DFT results

With r²SCAN+D3(BJ)-ATM, we obtain for Cu substituting for Si (site 5 of 8) in 24R-SiC (R3m) (12.5% Cu) (remark: doubtful) a net spin moment of the cell of 0.120 μB and a largest spin moment on one atom of 0.042 μB.